{"formula": "gaseous BMe2(OH)", "case": "name: hydroxydimethylborane", "xc": "CCSD(T)//ωB97X-D3(BJ)", "remark": "not checked against measurements", "VIE [eV]": 11.02, "adiabatic IE [eV]": 10.06}
{"formula": "gaseous InCl2(NMe2)", "case": "name: dichloro(dimethylamido)indium", "xc": "CCSD(T)//ωB97X-D3(BJ)", "remark": "not checked against measurements", "VIE [eV]": 8.63, "adiabatic IE [eV]": 8.13, "vertical first electron affinity [eV]": 0.44, "adiabatic EA [eV]": 1.80, "anion VDE [eV]": 2.60}
{"formula": "gaseous IrO2Br2", "case": "name: dibromodioxoiridium", "xc": "CCSD(T)//ωB97X-D3(BJ)", "remark": "not checked against measurements; a large triples correction", "VIE [eV]": 9.24}
{"formula": "gaseous MoBr5", "case": "name: molybdenum pentabromide", "xc": "CCSD(T)//ωB97X-D3(BJ)", "remark": "not checked against measurements", "VIE [eV]": 8.70, "vertical first electron affinity [eV]": 3.46, "adiabatic EA [eV]": 4.19, "anion VDE [eV]": 4.17}
{"formula": "gaseous GaMe2(CH2tBu)", "case": "name: dimethyl(neopentyl)gallium", "xc": "r2SCAN-D4//ωB97X-D3(BJ)", "remark": "this method's mean absolute error is over its lab check's limit", "VIE [eV]": 8.58}
{"formula": "gaseous BaH", "case": "name: barium monohydride", "xc": "B2GP-PLYP-D3(BJ)//ωB97X-D3(BJ)", "remark": "not checked against measurements", "VIE [eV]": 4.79, "adiabatic IE [eV]": 4.76, "vertical first electron affinity [eV]": 0.67, "adiabatic EA [eV]": 0.71, "anion VDE [eV]": 0.72}
{"formula": "gaseous TaCl3I", "case": "name: trichloroiodotantalum", "xc": "PBE0-D3(BJ)//ωB97X-D3(BJ)", "remark": "not checked against measurements", "VIE [eV]": 7.30, "adiabatic IE [eV]": 6.98, "adiabatic EA [eV]": 1.98}
{"formula": "gaseous SiHClI", "case": "name: chloroiodosilyl radical", "xc": "CCSD(T)//ωB97X-D3(BJ)", "remark": "not checked against measurements", "VIE [eV]": 8.45, "vertical first electron affinity [eV]": 1.70, "adiabatic EA [eV]": 2.60, "anion VDE [eV]": 3.22}
{"formula": "gaseous SiCpMe", "case": "name: (cyclopentadienyl)(methyl)silicon", "xc": "r2SCAN-D4//ωB97X-D3(BJ)", "remark": "not checked against measurements", "VIE [eV]": 7.70, "adiabatic IE [eV]": 6.92, "AEA with rearrangement upon electron attachment [eV]": 0.47, "E(neutral) − E(anion) at the rearranged anion geometry [eV]": 1.11}
{"formula": "gaseous SiH2(OEt)", "case": "name: ethoxodihydridosilicon", "xc": "PBE0-D3(BJ)//ωB97X-D3(BJ)", "remark": "not checked against measurements", "VIE [eV]": 8.02, "adiabatic IE [eV]": 6.99, "vertical first electron affinity [eV]": 0.48, "adiabatic EA [eV]": 1.22, "anion VDE [eV]": 1.89}
{"formula": "gaseous ZnBr2", "case": "name: zinc dibromide", "xc": "CCSD(T)//ωB97X-D3(BJ)", "VIE [eV]": 10.85}
{"formula": "gaseous Mo(NtBu)2(OH)2", "case": "name: bis(tert-butylimido)dihydroxomolybdenum", "xc": "PBE0-D3(BJ)//ωB97X-D3(BJ)", "remark": "not checked against measurements", "VIE [eV]": 8.27, "adiabatic IE [eV]": 7.41, "adiabatic EA [eV]": 0.70, "anion VDE [eV]": 1.83}